Calculated properties

## amorphous In-Zn oxide (In:Zn = 1:2), O atom (bonded to 2 In and 2 Zn at 1.99 to 2.29 Å), defect-free, quenched sample 6
LAK on r2SCAN geometries results
remark: such values missed their lab check; a learned potential made the glass; the sign means little, as η is near 1
quadrupole coupling C_Q of ¹⁷O: -0.68 MHz

## octafluorocyclobutane adsorbed on chlorinated monoclinic HfO2(-111), with 2.3 terminal Cl and 6.9 bridging Cl per nm², undissociated, 0.76 molecules/nm²
r2SCAN+rVV10 results
remark: not checked against measurements
adsorption energy (negative if bound): -0.36 eV

## Ge(100)-(2×1) with one OH and one H on each dimer, all OH on the same side of the dimer row, after replacing 2.3 OH per nm² by F, surface area of 1.28 nm² per cell
r2SCAN+rVV10 results
remark: this method missed its lab check on level shifts
shift of the vacuum level from the unmodified surface (against the potential deep in the slab): 0.78 eV

## adsorbate-free In$_{0.5}$Ga$_{0.5}$As(110), recoil ejection of In from the surface, primary knock-on atom In, 0.71 Å deeper than the outermost atom, 3 In–As bonds to the slab, directed along the normal toward vacuum, 1.46 nm² cell, 0 K
HSE06 on r2SCAN geometries results
remark: not checked against measurements
frozen-atom removal energy (to take neutral In far away with every atom frozen): 5.30 eV

## amorphous In-Ga-Zn-O (In:Ga:Zn = 1:2:1), O atom (bonded to 1 Ga and 2 Zn; to 2 Ga and 2 Zn without the defect; 2.65 Å from the defect) at an O vacancy (charge +2; the missing O was bonded to 2 Ga and 1 Zn; nearest metals Ga at 1.9 Å, Zn at 2.3 Å, Ga at 2.6 Å, Zn at 3.2 Å and Zn at 3.2 Å)
LAK on r2SCAN geometries results
remark: such values missed their lab check; a learned potential made the glass; the sign means little, as η is near 1
quadrupole coupling C_Q of ¹⁷O: -4.18 MHz

## reaction Zr(cyclo[C(CH3)CHCCHCH])(CH3O)(MeCp)(CH3)* → Zr(CH3O)(MeCp)(CH3)* + cyclo[C(CH3)CHCCHCH]* on Al-terminated D023-ZrAl3(110)
RPBE//rev-vdW-DF2 results
activation barrier from the adsorbed reactant: 0.73 eV

## formation of Ni(CH$_2$CHCH$_2$)(CH$_2$CHCH)* and H* from Ni(CH$_2$CHCH$_2$)$_2$* on the Ni/Si-terminated NiSi(111) slab with Cl preadsorbed at an areal density of 5.2 nm⁻², in-plane cell area 1.16 nm²
optB88-vdW//rev-vdW-DF2 results
remark: the same calculation in rev-vdW-DF2 missed its lab check on clean surfaces' barriers; the barrier may be too high, as the path starts above the reactants' lowest state; the layer rearranges into a higher form than its reference, and a lower one may exist; the search may have missed a lower arrangement of the layer
energy of the transition state relative to the gas-phase reactant: -0.43 eV

## the reaction CH3N(CH3)CH2CH2NCH3* → CH3N(CH3)CH2CH2NCH2* + H* on Al-terminated NiAl(100)
rev-vdW-DF2 results
remark: not checked against measurements
reaction energy (each species adsorbed separately): -0.43 eV